First-principles data

3C-SiC (F-43m) with Ga on 1.56% of the C sites (7.6×10²⁰ cm⁻³), periodic array of neutral dopants, at the undoped r2SCAN lattice, no spin-orbit coupling / r2SCAN (remark: not checked against measurements) / band velocity relative to the undoped band's (corrected for the array's band folding, valence band, at the level that one hole per dopant would reach): 0.87 / retained spectral weight of the unfolded valence band at the energy corresponding to one hole per dopant: 78 % / share of the band on Ga (valence band, at the level that one hole per dopant would reach): 0.9 % / share of the band on the replaced atom before doping (valence band, at the level that one hole per dopant would reach): 1.1 %
a-GaZnO (Ga:Zn = 1:1), Ga atom (neighbours O at 1.81, 1.81, 1.85 and 1.86 Å; nearest metal Zn at 2.86 Å; 4.75 Å from the defect) at an O vacancy (charge +1; the missing O was bonded to 1 Ga and 2 Zn; nearest metals Ga at 1.8 Å, Zn at 2.1 Å, Zn at 2.2 Å, Ga at 2.9 Å and Ga at 3.3 Å) / HSE06 on r2SCAN geometries (remark: a learned potential made the glass; this form is never the stable one in HSE06) / s-orbital spin population in the atom's PAW sphere: 0.005 electrons / p contribution to the atom's net spin in its projector augmented-wave (PAW) sphere: 0.008 electrons / nd↑ − nd↓ in the atom's PAW sphere: 0.001 electrons
costibite (CoSbS), r2SCAN-relaxed structure, a < b < c / r2SCAN with spin–orbit coupling (remark: its Fermi surface is small, so slight doping could change this greatly; it has a gap, or nearly one, in some functional, so may be no metal) / ρλ along the a axis at constant λ: 421 ×10⁻¹⁶ Ω m² / b-axis ρ₀λ figure of merit in the constant-mean-free-path approximation: 671 ×10⁻¹⁶ Ω m² / (ρ₀λ)_c, constant mean free path: 571 ×10⁻¹⁶ Ω m² / resistivity scaling figure of merit ρλ (constant-λ approximation, from orientation-averaged σ): 534 ×10⁻¹⁶ Ω m²
melt-quenched amorphous InGaZnO4 (quench rate 270 K/ps), O atom (bonded to 2 In and 1 Zn; 3.17 Å from the defect) at interstitial H (charge +1; as a hydroxyl; nearest metals Zn at 2.5 Å, Zn at 2.5 Å, In at 2.7 Å, Ga at 3.0 Å and Ga at 3.0 Å) / r2SCAN (remark: such values missed their lab check; a learned potential made the glass) / oxygen-17 quadrupolar coupling C_Q: 5.30 MHz / electric field gradient asymmetry parameter: 0.65
amorphous indium gallium zinc oxide with an atomic ratio of In:Ga:Zn = 1:1:4, O atom (bonded to 1 In and 3 Zn; 3.99 Å from the defect) at interstitial H (charge -1; as H on metal; nearest metals Zn at 1.7 Å, In at 1.9 Å, Zn at 2.5 Å, In at 2.9 Å and Zn at 3.2 Å) / LAK on r2SCAN geometries (remark: such values missed their lab check; a learned potential made the glass; usually not the lowest form at this charge) / oxygen-17 quadrupolar coupling C_Q: -0.91 MHz
gas-phase dissociative electron attachment e⁻ + Re(O)Me → ReMe⁻ + O / CCSD(T)//ωB97X-D3(BJ) (remark: not checked against measurements; some of this molecule's thresholds have a large triples correction; includes a large, rough spin-orbit shift) / thermodynamic threshold (T = 0 K): 5.79 eV
the aqueous reaction H2O2 + Ge(OH)3(SGeH3) → Ge(OH)3(OOH) + SH(GeH3), undissociated molecules at 1 mol/L in pure water, no explicit solvent / DLPNO-CCSD(T)/CBS//B3LYP-D4 plus ωB97M-V/SMD solvation (remark: checked against only a few measurements) / ΔG_rxn at 25 °C: 23.1 kJ/mol
single gas-phase pair of neutral Ge and In atoms, lowest-energy state found, classical scattering from the repulsive branch, In incident on Ge at rest, as a function of laboratory energy / scalar-relativistic r2SCAN (remark: not checked against measurements; the basis may hold a barely bound electron too tightly) / nuclear stopping cross-section εn at an incident energy of 7743 eV: 3110 eV Å²
single Al adatom supported on a MoS2 monolayer sheet, before reaction with the surface / r2SCAN+rVV10 (remark: this method missed its lab check) / atomic binding energy to the surface, referenced to the atom in vacuum (positive if bound): 1.53 eV
Ca2HfO4 in Pbca / HSE06 on r2SCAN+rVV10 geometries / computed band-gap energy: 6.10 eV
a-Al2O3 functionalized with OH at 7.2 groups/nm², C atom (in CH3; bonded to 3 H, and to Al of the surface) of reacted AlMe3 (split into C2H6Al (on O) and CH3 (on Al)), at a coverage of 0.90/nm² / HSE06 ΔSCF on r2SCAN+rVV10 geometries (remark: not checked against measurements; one small patch, and a learned potential made the glass; the surface is metastable, as it has a lower form; other products may be lower) / C 1s photoelectron binding-energy shift ΔEb, taking C bonded to 3 H and Al in gaseous (CH3)3Al as zero: -1.79 eV
SiFN(CH3)2 adsorbed on Si-terminated C54-TiSi2(111) / rev-vdW-DF2 (remark: this method missed its lab check) / formation energy relative to CH4(g), NH3(g), SiH4(g), HF(g) and H2(g): -0.40 eV
gas-phase dissociative ionization e⁻ + ZnEt(CF3) → ZnEt + CF3⁺ + 2 e⁻ / ωB97M-V//ωB97X-D3(BJ) (remark: not checked against measurements) / thermodynamic threshold (T = 0 K): 12.15 eV
amorphous Si3N4 with 4.3 NH2 and 4.3 NH per nm², reaction [C4H8O]* + Ru(chd)(CO)3 → [C4H8O]Ru(chd)(CO)2* + CO (Ru(chd)(CO)3 = tricarbonyl(1,3-cyclohexadiene)ruthenium) at a full inhibitor layer of butanal (bound by butanal → C4H8O*; 0.9 per nm²), 1.16 nm² cell / ωB97M-V//r2SCAN+rVV10 (remark: not checked against measurements; a structure isn't fully relaxed; from a constrained structure, not a true saddle; its edge-sharing tetrahedra may be unusually reactive; one patch of a glass that a learned potential made; the slab has a lower form) / ETS − E(separated reactants): 3.34 eV / activation barrier from the adsorbed state: 4.23 eV
aqueous conversion of [Ca(C3H2O4)(H2O)7] (square antiprismatic, singlet, ligand bound by 1 carboxyl O) to [Ca(C3H2O4)(H2O)5] (pentagonal bipyramidal, singlet, ligand bound by 2 carboxyl O), balanced by liquid water; ligand, in any protonation state: malonate / ωB97M-V/SMD//B3LYP-D4 with no outer waters (remark: not checked against measurements) / standard ΔG at 25 °C: -8.6 kJ/mol
ordered Hf0.5Zr0.5O2 in Pc, O_{i}-O_{i} complex, polar orthorhombic phase, Hf and Zr in alternate (001) planes, charge -1, spin 1/2, about C1 symmetry, nucleus: O with 1 O at 2.01 Å, 2 Zr at 2.06 to 2.10 Å and 1 Hf at 2.31 Å, part of the defect, 2.01 Å from the atom with the most spin / HSE06 (remark: this charge is never the stable one) / ¹⁷O Fermi contact term: -85.7 MHz / anisotropic ¹⁷O hyperfine coupling constant b (A∥ = a + 2b): -61.1 MHz / CQ(¹⁷O): -6.01 MHz / asymmetry parameter η: 0.46 / net unpaired spin inside the atomic Voronoi polyhedron: 0.371 electrons / s-orbital spin population in the atom's PAW sphere: 0.013 electrons